* CuB2S4O16(-111) surface (P-1, No. 2), top layer 2 O, then B: r²SCAN filled surface-state position with respect to the VB maximum 0.14 eV, mean tensile surface stress (τ_11 + τ_22)/2 -0.1 N/m
* BiMg2VO6(100) surface (Pnma, No. 62), top layer O, then O and V: r²SCAN filled surface-state position with respect to the VB maximum 0.63 eV, mean tensile surface stress (τ_11 + τ_22)/2 -0.7 N/m